{"compound": "model SiOCH: methylated a-SiO2, 2.8 Si-CH3 nm⁻², 1.4 OH nm⁻²", "system": "reaction O-H* + MoO2Cl2 → O-MoO2Cl* + HCl at a full inhibitor layer of trimethoxy(propyl)silane (bound by Si(nPr)(OMe)3 + H* → SiC5H13O2* + CH4O; 0.7 per nm²), 1.45 nm² supercell, gas pressure 10 Pa", "method": "transition-state theory on rev-vdW-DF2//r²SCAN+rVV10", "remark": "not checked against measurements; one patch of a glass that a learned potential made; the slab may have a lower form; with estimated vibrations", "log10(net TOF / s⁻¹) at 250 °C, without competing reactions": -8.0, "log10(net TOF / s⁻¹) at 400 °C, without competing reactions": -6.3, "log10(net TOF / s⁻¹) at 550 °C, without competing reactions": -5.1}